Computed values

## wurtzite boron monophosphide (space group P6_3mc), V_P[0], 36 atoms/cell
GGA-PBE results
remark: doubtful
total magnetic moment per cell: 0.111 μB
highest spin magnetic moment among all atomic sites: 0.019 μB

## lead ferrotantalate (space group P4/mmm)
GGA-PBEsol results
remark: not the ground state
cell volume per atom: 13 Å^3/atom

## Al6As5P (space group Cm)
HSE06@PBE results
calculated minimum direct energy gap: 2.388 eV

## InGa5P3As3 (space group Cm)
PET-OMAD-S (machine-learned potential) results
polycrystalline longitudinal sound velocity: 4.911 km s⁻¹
polycrystalline transverse sound velocity: 2.752 km s⁻¹
θD^el: 324.2 K

## CuAlH4 (space group Cmmm), (100) surface, 5.9 Å film
GGA-PBE results
valence band maximum below the vacuum level: 4.7 eV

## Zr2GeSiO8 (space group I-4), V_O[0] (next to 1 Si), supercell size: 24 atoms, reference: pure elements
GGA-PBE results
remark: doubtful: it includes the strain energy of another functional's geometry
formation enthalpy: 5.6 eV

## AlGaLi2O4(010) (space group C2/m), 7.1 Å thick film
HSE06@PBE results
valence band maximum below the vacuum level: 7.1 eV

## Pt2STe (space group R3m)
PBE+D3(BJ) results
cell volume per atom: 20 Å^3/atom

## indium(III) nitride(11-20), 7.2 Å thick film
GGA-PBE results
surface formation energy: 1.3 J m⁻²

## Ga2InSb3(100) (space group I-4m2), 4.4 Å thick film
PBEsol+D3(BJ) results
valence band maximum below the vacuum level: 4.7 eV

## ZnMg3O4 (space group R-3m), N_O (next to 6 Mg), 1-in-36 replacement
GGA-PBE results
total magnetic moment per cell: 1 μB
highest spin magnetic moment among all atomic sites: 0.559 μB

## MnP-type chromium monophosphide(100), 8.0 Å thick film
GGA-PBEsol results
remark: doubtful
total magnetic moment per atom: 0.0 Bohr magnetons per atom

## iron orthoniobate(100) (space group Cmmm), 13.0 Å thick film
revPBE results
remark: not the ground state
total magnetic moment per atom: 0.8 Bohr magnetons per atom

## GeSb2Se2Te2 (space group R3m)
rev-vdW-DF2 results
cell volume per atom: 28 Å^3/atom

## SrTe2O6 (space group Cmcm)
r²SCAN+D4 results
calculated band-gap energy: 2.6 eV

## ScBiSTe2 (space group R3m), V_S[0] (6-fold site), supercell size: 30 atoms, reference: pure elements
PET-OMat-S (machine-learned potential) results
remark: doubtful: it includes the strain energy of another functional's geometry
formation enthalpy: 3.6 eV

## stishovite (silicon dioxide) (space group P4_2/mnm), V_Si[0], 24 atoms/cell
r²SCAN results
remark: doubtful: the moment doesn't fit the electron count, so bands are partly filled on this k-mesh
total magnetic moment per cell: 3.876 μB
highest spin magnetic moment among all atomic sites: 0.518 μB

## antiperovskite Sr3PbO (space group Pm-3m)
MACE-MPA-0 (machine-learned potential) results
maximum zone-centre vibrational frequency of the computational cell: 211.4 1/cm

## CoFeB2 (space group Amm2)
GGA-PBE results
total magnetic moment per atom: 0.2 Bohr magnetons per atom

## NbSSe, Bi_Nb in a sheet, Bi doping level: 8.33%
GGA-PBE results
remark: doubtful
workfunction: 6.0 eV

## V2S2SeTe (space group P3m1), Sc_V (next to 3 Se and 3 Te), Sc doping level: 12.5%
PBE+D3(BJ) results
density of states within about 0.4 eV of the Fermi energy: 0.628 states/eV per atom
spin polarization P close to the Fermi level: -5.08 %
total magnetic moment per cell: 6.428 μB
highest spin magnetic moment among all atomic sites: 1.018 μB

## TiZrN2 (space group R-3m), V_Zr[0], 32 atoms/cell
GGA-PBEsol results
density of states within about 0.4 eV of the Fermi energy: 0.331 states/eV per atom

## GaIn3Se4 (space group Pm), 2D sheet, 1L
MACE-MPA-0+D3(BJ) (machine-learned potential) results
energy of cleavage: 0.3 J m⁻²

## Ti3TaSe8 (space group P-3m1), V_Se[0] (site 2 of 4), supercell size: 36 atoms, reference: pure elements
PBE+D3(BJ) results
formation enthalpy: 2.4 eV

## Mo3WO12 (space group Im-3m)
GGA-PBEsol results
remark: doubtful: it includes the strain energy of another functional's geometry
heat of formation: -2.0 eV per atom

## Sn2S2SeTe (space group P3m1), As substituting for S (site 1 of 2), 25% As
PBE+D3(BJ) results
remark: doubtful
c: 11.97 Å

## carborundum(100) (space group Ama2), 7.2 Å thick film
r²SCAN results
workfunction: 4.7 eV
experiment: SiC (phase not stated): work function = 3.5 eV (apparent (Richardson) work function, thermionic emission)

## nickel(II) chromate (space group Cmcm)
WC results
highest spin magnetic moment among all atomic sites: 1.411 μB

## tetragonal hafnium dioxide(100), 8.8 Å thick film
HSE06@PBE results
valence band maximum below the vacuum level: 6.2 eV

## TaTiCN(11-20) (space group R3m), 7.7 Å thick film
r²SCAN results
workfunction: 3.5 eV

## InScO3 (space group R3c)
SevenNet-0 (machine-learned potential) results
cell volume per atom: 13 Å^3/atom

## AlIn3Sc3N7 (space group Cm), V_N[0] (next to 2 Al, 3 In and 1 Sc), supercell size: 28 atoms, reference: pure elements
GGA-PBE results
remark: doubtful: it includes the strain energy of another functional's geometry
formation enthalpy: 2.6 eV